First-principles data

formula & space group & case & theory & result \\
\hline
alpha-quartz SiO$_2$ & P3$_2$21 & complex of a vacancy on the oxygen sublattice and a zirconium dopant on a silicon site, charge -1, spin 1/2, about C1 symmetry, nucleus: O with 2 Si at 1.60 to 1.68 Å, 3.91 Å from the atom with the most spin & DD-PBE0 on HSE06 geometries & ¹⁷O hyperfine coupling (A$_{xx}$ + A$_{yy}$ + A$_{zz}$)/3 -4.31 MHz; electron–nuclear dipolar coupling constant T for ¹⁷O (A∥ = A$_{iso}$ + 2T) -1.76 MHz; ¹⁷O quadrupole coupling constant -4.98 MHz; ∫(ρ↑ − ρ↓) dV over the atom's Voronoi cell 0.013 electrons \\
monoclinic HfO$_2$ & - & tantalum dopant on a hafnium site, charge 0, spin 1/2, about C1 symmetry, nucleus: O with 2 Hf at 2.04 to 2.14 Å and 1 Ta at 2.05 Å, 2.05 Å from the atom with the most spin & HSE06 & ¹⁷O hyperfine coupling (A$_{xx}$ + A$_{yy}$ + A$_{zz}$)/3 3.87 MHz; electron–nuclear dipolar coupling constant T for ¹⁷O (A∥ = A$_{iso}$ + 2T) -3.34 MHz; ∫(ρ↑ − ρ↓) dV over the atom's Voronoi cell 0.035 electrons; s-projected spin magnetization within the atom's PAW sphere -0.001 electrons; integrated p spin density inside the atomic PAW sphere 0.003 electrons \\